Crystal; Case; Theory; Remark; Result
interstitial O near the interface of SiO2 on Si3N4; 0.5 Å into the amorphous Si3N4 from interface 1, bonded to 2 Si at charge +1, bonded to 2 Si at charge -2; TASK; "one site in one model; the defect moves or rebonds away from this site; its depth differs with its charge; the same calculation in HSE06 missed its lab check"; "effective U for charge state 0 0.61 eV; effective U for charge state -1 1.17 eV"
BF3 adsorbed on hydroxylated monoclinic ZrO2(-111), with 4.5 bridging OH per nm²; coverage 0.75 per nm², intact; RPBE-D3//r2SCAN+rVV10; "not checked against measurements; a bond of the surface opens"; binding energy to the surface (negative if bound) -1.52 eV